Computed values

- amorphous oxide with a metal composition of In:Ga:Zn = 1:4:1, Ga atom (neighbours O at 1.85, 1.88 and 1.89 Å; H at 1.60 Å; nearest metal In at 3.04 Å; 1.6 Å from the defect) at an O vacancy holding one H (charge 0; as H on metal; the missing O was bonded to 2 Ga and 1 Zn; nearest metals Ga at 1.8 Å, Ga at 1.9 Å, Zn at 2.1 Å, Zn at 3.5 Å and In at 3.7 Å): DFT (r2SCAN) (remark: not checked against measurements; a learned potential made the glass; it may ionize in a larger cell; this method's Ga and In couplings were 30 to 70% too small in two measured radicals; the isotropic part lacks core polarization; this form is never the stable one in HSE06) ⁶⁹Ga Fermi-contact hyperfine constant 1260 MHz, ⁶⁹Ga hyperfine tensor eigenvalue closest to zero 1230 MHz, intermediate-magnitude principal value of the ⁶⁹Ga hyperfine tensor 1231 MHz, largest-magnitude ⁶⁹Ga A-tensor principal component 1320 MHz